Simulation summary

When rock-salt LaAs is calculated with DFT (PBEsol) (remark: without LO-TO splitting), the highest zone-center phonon frequency is 130 cm-1. When Cr4S3Se3 in R3 (+0.8% uniaxial strain along [0001]) is calculated with DFT (PBEsol), the net magnetic moment is 0.0 μB/atom. When V$_{2}$InO$_{4}$ in No. 227 is calculated with SevenNet-l3i5 (machine-learned potential) (remark: not the ground state), the shear modulus (Hill average) is 22.30 GPa, the Young's modulus (Hill average) is 63.66 GPa, the elastic constant C11 is 163.6 GPa, the elastic constant C12 is 136.8 GPa, the elastic constant C44 is 31.39 GPa and the Poisson's ratio (Hill average) is 0.427. We ran DFT (PBEsol) on ordered CuMnP$_{0.25}$As$_{0.75}$ in No. 38 (+2% biaxial strain in the (001) plane) (remark: not the ground state; doubtful) and found that its lattice constant a is 3.558 Å, its lattice constant b is 7.204 Å, its lattice constant c is 12.50 Å, its shortest distance from As to its first shell of neighbours is 2.366 Å, its longest distance from As to its first shell of neighbours is 2.742 Å and its strain normal to the (001) plane is -1.499 %. When GaYN$_{2}$ in No. 160 is calculated with MS2, the volume is 15 Å³/atom. We ran DFT (PBEsol) on AlBiO$_{4}$ in No. 154 (on the lattice of AlSbO4) and found that its mean distance to the nearest neighbour is 1.807 Å and its mean distance from the Bi site to its 4 nearest neighbours is 2.002 Å. When CoAl in R-3m is calculated with DFT (PBE), the formation energy is -0.2 eV/atom. When CoAl (Pm-3m) is measured, the formation enthalpy is -113 kJ/mol. When GaAlO$_{3}$ in No. 167 is calculated with r2SCAN meta-GGA, the hole mass (harmonic mean over directions) is 0.856 m_e.